First-principles data

orthorhombic SrTiSi2O7 (Cmcm, No. 63), In replacing Ti, 1/4 substitution
functional: DFT-HSE06
calculated widest gap near the Fermi level: 3.294 eV
calculated gap between filled and empty levels: 3.294 eV
net spin moment of the cell: 1 μB
largest spin moment on one atom: 0.878 μB